DFT results

Sr₂Ir₃AgSn₄ in P4̄m2, tetragonal, Cu substitutional on Ag (Cu_{Ag}), substitution level 1/4 | r2SCAN+SOC (remark: doubtful: it includes the strain energy of another functional's geometry) | substitution energy -0.05 eV
Sc4ZrAg3 in P4/mmm, Pt substituting for Ag (14-fold site), 1 in 12 | PBEsol | substitution energy -2.00 eV
In4NAs3 in P21, Al substituting for In (site 2 of 4), 1 in 16 | optB88-vdW (remark: doubtful: it includes the strain energy of another functional's geometry) | substitution energy -1.06 eV
Ba₂LaHfO₆ in C2/m, monoclinic, Nb substitutional on Hf (Nb_{Hf}), substitution level 1/4 | r2SCAN+D3(BJ)-ATM+SOC (remark: doubtful: it includes the strain energy of another functional's geometry) | substitution energy -0.76 eV
Hf₄Nb₂Al₃C₃ in C2/c, monoclinic, In substitutional on Al (In_{Al}) (site 2 of 2), substitution level 1/6 | SCAN+rVV10 (remark: doubtful: it includes the strain energy of another functional's geometry) | substitution energy -0.02 eV
Zn₂PN₃ in Cmc2₁, orthorhombic, Pt substitutional on Zn (Pt_{Zn}), substitution level 1/12 | PBEsol | substitution energy 4.08 eV
CuHg₂BS₄ in I4̄, tetragonal, Al substitutional on Hg (Al_{Hg}) (site 1 of 2), substitution level 1/8 | PET-MAD-S 1.6+D3(BJ) (machine-learned potential) | substitution energy -1.81 eV
La₈AsTe₄S₃ in R3̄m, rhombohedral, O substitutional on S (O_{S}), substitution level 1/6 | MACE-MPA-0 (machine-learned potential) | substitution energy -0.46 eV